Ti$_{4}$GeSiC$_{2}$ in P$\bar{6}$m2, #187 by r2SCAN => volume per atom 13 Å³/atom
SrEuTiO4 in I4mm by r2SCAN => highest spin moment in any atom-centred sphere 6.57 μ_B
Cs$_{3}$Sb$_{2}$Br$_{9}$ (caesium antimony bromide) in P$\bar{3}$m1, #164 by r²SCAN+rVV10 => electron DOS effective mass 0.90 m_e, effective conduction band density of states (300 K) 2.1e+19 per cm³, ΔE to next CB 0.17 eV, hole effective mass m$_{p}$* 0.89 m_e, density-of-states mass m$_{d}$* for holes 1.8 m_e, N$_{V}$ (300 K) 6.1e+19 per cm³
C$_{6}$H$_{4}$ClN$_{3}$O$_{4}$ in P2$_{1}$, #4 by r²SCAN+rVV10 => C 2p orbital occupancy per atom 2.5, mean energy of the filled carbon 2p states measured from the valence band edge -5.22 eV, H 1s orbital occupancy per atom 0.5, mean energy of the filled hydrogen 1s states measured from the valence band edge -6.70 eV, O 2p orbital occupancy per atom 4.4, mean energy of the filled oxygen 2p states measured from the valence band edge -3.57 eV